First-principles data

* low-density a-InGaZnO4 (ρ = 5.53 g/cm³), Zn atom (bonded to 4 O; 3.27 Å from the defect) at interstitial H (charge -1; as H on metal; nearest metals Zn at 1.6 Å, In at 2.0 Å, Zn at 3.2 Å, Zn at 3.3 Å and In at 3.7 Å): HSE06 on r²SCAN geometries (remark: such values missed their lab check; a learned potential made the glass; usually not the lowest form at this charge) ⁶⁷Zn quadrupolar coupling constant C_Q 26.8 MHz